| Compound | Space group | System | Theory | Result |
|---|---|---|---|---|
| Bi2SnCs5P | No. 62 | - | r2SCAN+rVV10 | volume per atom 45.2 Å3/atom |
| As5Te4 | No. 164 | - | vdW-DF-cx | volume per atom 25.0 Å3/atom |
| AlGa3Au3CuTe8 | No. 3 | - | r2SCAN+rVV10 | a-axis lattice thermal conductivity at 300 K (r2SCAN, phonon BTE) 0.25 W/m-K; b-axis lattice thermal conductivity at 300 K from the Boltzmann transport equation with r2SCAN 0.92 W/m-K; c-axis lattice thermal conductivity at 300 K from the Boltzmann transport equation with r2SCAN 0.72 W/m-K; phonon MFP at 50% of cumulative κ_L at 300 K from the Boltzmann transport equation with r2SCAN 13.3 nm; isotopically pure average lattice thermal conductivity at 300 K (r2SCAN, BTE) 0.64 W/m-K; relative weight of four-phonon processes in the scattering of heat-conducting phonons at 300 K (r2SCAN Boltzmann transport) 25.2 % |
| Rb4TlZr7Ti4Nb7O42 | P1 | (100) surface | r2SCAN | surface energy γ 0.28 J/m^2 |